GaAlN2 (P3m1) (+2.4% biaxial strain in the (0001) plane) was studied in PBE, where its electron effective mass equals 0.22 electron masses.

the cadmium aluminum gallium sulfide CdAlGaS4 (I-4, No. 82) (-3% biaxial (110) strain at constant perpendicular cell length) was studied in PBEsol, where its electron effective mass equals 0.25 electron masses.